DFT results

Crystal  Case  Functional  Remark  Infrared band strength per cell for out-of-plane polarisation [km/mol]
α-cristobalite SiO2(101) with 4.9 single silanols per nm²  band of the torsion of CH3 bonded to N (mixed with the skeletal bend at N bonded to two C and Si; one mode per cell) at the reacting site after the step Hf-O-H* + SiH(NMe2)3 → Hf-O-SiH(NMe2)2* + HNMe2 (earlier: HfCl4 binds at O-H and loses Cl as HCl, then H2O replaces the grafted group's Cl with OH, releasing HCl (three times)), 1.6 nm² cell  rev-vdW-DF2  not checked against measurements; the product may have lower forms  2.1